DFT results

tetragonal EuBi₂O₄Cl (#123), U: 5, valence: 3 by r2SCAN+U, with Eu³⁺ and U = 5 eV => position of the highest occupied 4f level (r2SCAN+U) -3.4 eV, lowest empty 4f level in r2SCAN+U 2.3 eV
EuSbO4 (P2/c), U: 5, valence: 3 by r2SCAN+U, with Eu³⁺ and U = 5 eV => position of the highest occupied 4f level (r2SCAN+U) -3.5 eV, lowest empty 4f level in r2SCAN+U 2.3 eV
tetragonal EuMg₂H₆ (#123), U: 5, valence: 2 by r2SCAN+U, with Eu²⁺ and U = 5 eV => position of the highest occupied 4f level (r2SCAN+U) 0.6 eV, lowest empty 4f level in r2SCAN+U 10.8 eV
rhombohedral Sr₂EuSbO₆ (#148), U: 5, valence: 3 by r2SCAN+U, with Eu³⁺ and U = 5 eV => position of the highest occupied 4f level (r2SCAN+U) -3.1 eV, lowest empty 4f level in r2SCAN+U 2.6 eV
monoclinic Eu(OH)₂Cl (#11), U: 5, valence: 3 by r2SCAN+U, with Eu³⁺ and U = 5 eV => position of the highest occupied 4f level (r2SCAN+U) -3.9 eV, lowest empty 4f level in r2SCAN+U 1.9 eV
cubic perovskite CsYbF₃ (#221), U: 5, valence: 2 by r2SCAN+U, with Yb²⁺ and U = 5 eV => position of the highest occupied 4f level (r2SCAN+U) 5.9 eV
hexagonal Gd₃Co₁₃Ni₂ (#191), U: 5, valence: 3 by r2SCAN+U, with Gd³⁺ and U = 5 eV => position of the highest occupied 4f level (r2SCAN+U) -7.4 eV, lowest empty 4f level in r2SCAN+U 4.6 eV
M'-type gadolinium tantalate, U: 5, valence: 3 by r2SCAN+U, with Gd³⁺ and U = 5 eV => position of the highest occupied 4f level (r2SCAN+U) -4.5 eV, lowest empty 4f level in r2SCAN+U 7.3 eV
monoclinic YbCO (#12), U: 5, valence: 3 by r2SCAN+U, with Yb³⁺ and U = 5 eV => position of the highest occupied 4f level (r2SCAN+U) -3.4 eV, lowest empty 4f level in r2SCAN+U 2.6 eV